When In5Ni (I4/mcm) is calculated with WC, the electronic density of states near the Fermi level (within about 0.4 eV) is 0.362 states/eV per atom and the energy relative to the Pmma phase is 10.42 meV per atom. We ran PBEsol on Hf4CN2 (P1) (P1 site ordering, fraction of unlike pairs = 25%) and found that its electronic density of states near the Fermi level (within about 0.4 eV) is 0.287 states/eV per atom and its energy per atom referenced to the C2/m atomic arrangement is -21.68 meV per atom. When Pt5SSe8Te (P3m1) (+2.25% biaxial strain in the (0001) plane, other dimensions held) is calculated with GFN1-xTB (tight binding), the electronic density of states near the Fermi level (within about 0.4 eV) is 0.326 states/eV per atom. When Al3In4N4Sb3 (R3m) is calculated with r2SCAN, the electronic density of states near the Fermi level (within about 0.4 eV) is 0.194 states/eV per atom. We ran r2SCAN+SOC on AuSbAs (P213) and found that its electronic density of states near the Fermi level (within about 0.4 eV) is 0.391 states/eV per atom. We ran HSE12 on AlPt12Si3 (P4/mmm) and found that its electronic density of states near the Fermi level (within about 0.4 eV) is 0.266 states/eV per atom. When PdNi3 (I4/mmm) (spin polarization neglected) is calculated with HSE06, the electronic density of states near the Fermi level (within about 0.4 eV) is 0.983 states/eV per atom and the total energy minus that of the run with ferromagnetic starting moments is 548.2 meV per Ni atom. When Co5Ga6 (Immm) (+2% uniaxial strain along [100], other dimensions held) is calculated with PBEsol, the electronic density of states near the Fermi level (within about 0.4 eV) is 0.559 states/eV per atom, the strain energy E_s is 4.424 meV per atom and the uniaxial stress (tension positive) is 5.785 GPa. When MnPt (P4/mmm) is calculated with AM05, the electronic density of states near the Fermi level (within about 0.4 eV) is 0.555 states/eV per atom and the largest atomic spin magnetic moment is 3.553 μ_B. Measurements on it find an ordered moment of 4.3 μB (for Mn, atomically ordered). We ran vdW-DF-cx on WVO5 (C2/c) and found that its electronic density of states near the Fermi level (within about 0.4 eV) is 0.383 states/eV per atom. We ran r2SCAN on Sn2CuSb3 (Cm) (ε_biax = -0.5% in the (001) plane) and found that its electronic density of states near the Fermi level (within about 0.4 eV) is 0.198 states/eV per atom, its strain energy E_s is 0.596 meV per atom and its direction-averaged in-plane stress σ_ip (positive for tension) is -0.526 GPa. When HgCu2SiSeTe3 (Cm) (Cm site ordering, fraction of unlike pairs = 67%) is calculated with PBEsol, the electronic density of states near the Fermi level (within about 0.4 eV) is 0.101 states/eV per atom. We ran r2SCAN on Ga2Te3 (Fddd) and found that its electronic density of states near the Fermi level (within about 0.4 eV) is 0.499 states/eV per atom. When Bi3Cu2Ag4Au3 (P3m1) is calculated with HSE06 (remark: doubtful), the electronic density of states near the Fermi level (within about 0.4 eV) is 0.228 states/eV per atom. When Pd3La (P63/mmc) is calculated with HSE06, the electronic density of states near the Fermi level (within about 0.4 eV) is 0.256 states/eV per atom. We ran HSEsol on VRu2O6 (P-421m) and found that its electronic density of states near the Fermi level (within about 0.4 eV) is 0.279 states/eV per atom. When Ti2TaPb3O9 (P-3m1) (at the lattice parameters of Ba3TaTi2O9) is calculated with PBEsol, the electronic density of states near the Fermi level (within about 0.4 eV) is 0.262 states/eV per atom. When ordered Zr0.5Ti0.5AsSe (C2/c) is calculated with vdW-DF-cx, the electronic density of states near the Fermi level (within about 0.4 eV) is 0.231 states/eV per atom. When Nb2CoLaO7Br (P4/mmm) (ε_biax = +1.5% in the (001) plane) is calculated with AM05, the electronic density of states near the Fermi level (within about 0.4 eV) is 0.391 states/eV per atom, the spin polarisation near the Fermi level is -76.21 % and the largest atomic spin magnetic moment is 2.511 μ_B. When Ge3Sc2Se3Te3 (R3m) is calculated with HSE06, the electronic density of states near the Fermi level (within about 0.4 eV) is 0.131 states/eV per atom. We ran GFN1-xTB (tight binding) on SnGe3Si10 (R3m) and found that its electronic density of states near the Fermi level (within about 0.4 eV) is 0.099 states/eV per atom. We ran MS-PBEl on Ga7Bi3As2Sb2 (R3m) and found that its electronic density of states near the Fermi level (within about 0.4 eV) is 0.089 states/eV per atom. When PdFeZr2 (P4/mmm) (spiral magnetic structure, 120° turn angle) is calculated with LDA, the electronic density of states near the Fermi level (within about 0.4 eV) is 1.035 states/eV per atom. When WTiZrTe6 (P312) is calculated with HSE06, the electronic density of states near the Fermi level (within about 0.4 eV) is 0.442 states/eV per atom.